With rev-vdW-DF2, we obtain for a gallium substitutional on silicon (Ga<sub>Si</sub>) (site 5 of 5) in HfCo<sub>2</sub>NiSi<sub>5</sub> (space group #156) (site fraction 1/20) (remark: doubtful: it includes the strain energy of another functional's geometry) a substitution energy of 0.16 eV.

With SevenNet-l3i5 (machine-learned potential), we obtain for Ta<sub>2</sub>VO<sub>6</sub> (space group #12) a bulk modulus of 116 GPa.

With DFT (PBEsol), we obtain for Y<sub>5</sub>RhAu<sub>4</sub> (110) (space group #123) (5.0 Å thick) a work function of 3.30 eV.

With PBEsol+D3(BJ)-ATM, we obtain for Sc2WBiO8 (space group Cmmm) a density of states within about 0.4 eV of the Fermi level of 0.111 states/eV per atom.

With r2SCAN+D3(BJ), we obtain for In4PAs2Sb (space group I-42m) a volume of 28.9 Å³/atom.

Calculations on Ga<sub>2</sub>PSb (11-20) (space group #156) (6.1 Å thick) with DFT (r2SCAN) yield a mean distance to the nearest neighbour of 2.442 Å, a distance between the film's outermost nuclei of 4.883 Å and a shortest distance between two atoms of 2.295 Å.

Calculations on CoPt<sub>3</sub>Ni<sub>3</sub> (space group #160) with EAM (force field) (remark: without LO-TO splitting) yield a highest zone-center phonon frequency of 286 cm-1.

With DFT (PBEsol), we obtain for Rh<sub>4</sub>Pt (100) (space group #87) (9.0 Å thick) a surface energy of 2.81 J/m2.

With hybrid DFT (HSE06), we obtain for Pd<sub>2</sub>Ni<sub>2</sub>SnGe (space group #2) a formation energy of -0.48 eV/atom.

With HISS, we obtain for RhCu<sub>2</sub>Al<sub>3</sub> (11-20) (space group #164) (4.2 Å thick) a calculated band gap of 0.00 eV.

Calculations on a free-standing 2D crystal of ScTl<sub>5</sub>S<sub>4</sub> (space group #12) (2-layer slab) with DFT (LDA) (remark: doubtful: the cells may differ in a second way, such as a distortion that only some of them made, so their differences needn't come from the stated change) yield an ionization energy of 4.63 eV.

Calculations on an indium substitutional on tin (In<sub>Sn</sub>) in Sr<sub>2</sub>SnI<sub>6</sub> (space group #166) (site fraction 1/4) with HSE06+D3(BJ) yield a substitution energy of 0.41 eV.

With PET-OMat-S (machine-learned potential), we obtain for BaZnIn<sub>3</sub> (100) (space group #107) (7.1 Å thick) a surface energy of 0.52 J/m2.

With DFT (r2SCAN), we obtain for a fluorine substitutional on sulfur (F<sub>S</sub>) (site 1 of 3) in TaMoS<sub>3</sub>Se (space group #8) (site fraction 1/18) (remark: doubtful: it includes the strain energy of another functional's geometry) a substitution energy of -2.06 eV.

With rMS-RPBEl, we obtain for VRu<sub>3</sub> (111) (space group #221) (6.5 Å thick) (remark: doubtful: it includes the strain energy of another functional's geometry) a surface energy of 2.53 J/m2.

With PET-MAD-S 1.6 (machine-learned potential), we obtain for PtPd<sub>2</sub>Te<sub>6</sub> (space group #148) a formation energy of -0.38 eV/atom.